Task: estimate the PBEsol result for Al2In4N5P (Cm) (under biaxial strain of +1.2% in the (001) plane).
Answer: longest distance from In to its first shell of neighbours 2.437 Å and strain normal to the (001) plane -0.838 %

Task: estimate the PBE result for In8As5Sb3 (Pm) (+3% biaxial strain in the (100) plane).
Answer: longest distance from In to its first shell of neighbours 2.901 Å and strain normal to the (100) plane -1.853 %

Q: What does PBE give for copper indium ditelluride (C2/m) (under biaxial strain of -1% in the (100) plane)?
A: The longest distance from In to its first shell of neighbours is 3.071 Å and the strain normal to the (100) plane is 1.265 %.

Task: estimate the PBE result for Ag5CuIn2 (Pmm2) (+3% uniaxial strain along [010]).
Answer: longest distance from In to its first shell of neighbours 3.041 Å and mean transverse strain -1.212 %